Computed values

Calculations on an indium-on-aluminum substitution (InAl) in RuCu₃Al₄ (space group P4/mmm, no. 123) (substitution level 1/16) with HSE06 yield a density of states within about 0.4 eV of the Fermi energy of 0.280 states/eV per atom.